Simulation summary

Formula & System & Functional & Remark & Result \\
\hline
clean Cu(111) surface & tetrakis(dimethylamido)hafnium adsorbed on a full inhibitor layer of (dimethylamino)dimethyl(octyl)silane (bound by SiMe2(nOct)(NMe2) → SiC12H28N* + ½ H2; 1.3 per nm²), in-plane cell area 1.48 nm² & transition-state theory on optB88-vdW//r²SCAN+rVV10 & not checked against measurements; with estimated vibrations & Arrhenius desorption activation energy of the intact molecule at 250 °C 0.88 eV; base-10 logarithm of the rate constant for desorption of the intact molecule in s⁻¹ at 150 °C 8.6; base-10 logarithm of the rate constant for desorption of the intact molecule in s⁻¹ at 250 °C 10.6; base-10 logarithm of the rate constant for desorption of the intact molecule in s⁻¹ at 350 °C 11.9 \\
layered hexagonal (held flat) AlN with In on 8.33% of the cation sites, with the dopants filling whole columns along c & stress-free, Al44In4N48 cell & r²SCAN+rVV10 & - & cell volume divided by the number of cation sites 20.26 Å³; c/a 1.278 \\
non-crystalline HfO2 with 6.7 surface OH groups per square nanometer & tetrakis(dimethylamido)hafnium adsorbed on a full inhibitor layer of ethanol (bound by EtOH + OH* → C2H5O* + H2O; 5.9 per nm²), in-plane cell area 1.19 nm² & transition-state theory on HSE06-D3(BJ)//r²SCAN+rVV10 & not checked against measurements; one patch of a glass that a learned potential made; with estimated vibrations & Arrhenius desorption activation energy of the intact molecule at 250 °C 0.80 eV; base-10 logarithm of the rate constant for desorption of the intact molecule in s⁻¹ at 150 °C 9.5; base-10 logarithm of the rate constant for desorption of the intact molecule in s⁻¹ at 250 °C 11.3; base-10 logarithm of the rate constant for desorption of the intact molecule in s⁻¹ at 350 °C 12.6 \\
clean InP(110) & reaction Zn (adatom) + In (top layer) → Zn (top layer) + In (adatom) (an adatom's exchange into the top layer), 1.47 nm² cell & r²SCAN+rVV10 & - & ZPE contribution to the activation energy -0.02 eV; zero-point correction to ΔE_rxn -0.01 eV \\